First-principles data

TiB₂O₅ [No. 38] | r²SCANh | high-frequency dielectric constant 3.10 | lowest Γ-point optical vibrational wavenumber -119 1/cm | highest Γ-point phonon frequency including LO–TO splitting 1573 1/cm
MgSn₃Sb₃As [No. 221] | r2SCAN meta-GGA | shear modulus 23 GPa | tensile modulus 61 GPa
CsRbTlAsTe3 [P213], (100) surface | r²SCAN+rVV10 | ionization potential 4.2 eV
Bi₂(CO₃)F₄ [No. 40] | rev-vdW-DF2 | formation energy -2.0 eV per atom
CaIn₃N₄ [No. 215] | r²SCAN+rVV10 | cell volume per atom 16 Å^3/atom
Pt₂Ga₂Ge (101̄0) [No. 164] | r2SCAN meta-GGA (remark: perhaps lowered by a distortion) | γ_surf 0.8 J m⁻²
Y₂ScIrS₆ [No. 14] | MPB, on r²SCAN with the gap of HSE06 | minimum pitch between two waveguides at 1310 nm 1041 nm
SrCu₂Si [No. 166] | anisotropic Eliashberg theory in r²SCAN | r2SCAN superconducting critical temperature from the anisotropic Eliashberg equations 0.0 K